Formula	Symmetry	Case	Theory	Remark	Principal ²⁷Al hyperfine value (smallest in size) [MHz]	Principal ²⁷Al hyperfine value (middle in size) [MHz]	Principal ²⁷Al hyperfine value (largest in size) [MHz]
wurtzite AlN	P63mc	Zr on Al's site, charge -1, spin 1, about C3v symmetry, nucleus: Al with 4 N at 1.85 to 1.92 Å, 3.35 Å from the atom with the most spin, mean of 3 alike	hybrid DFT (HSE06)	the isotropic part lacks core polarization	3.43	3.77	4.38